First-principles data

| compound | system | functional | remark | unrelaxed removal energy of neutral Cl (all atoms fixed) [eV] |
|---|---|---|---|---|
| H-terminated Si(100)-(2×1) (initially one H per dimer atom) with 5.1 H atoms per nm² replaced by Cl | recoil ejection of Cl from the surface, momentum imparted along the outward normal to the topmost atom, Cl, held to the surface by 1 Cl-Si bond, 1.18 nm² surface cell at 0 K | PBEsol on r²SCAN geometries | the same calculation in r2SCAN missed its lab check on differences between elements' cohesive energies | 4.36 |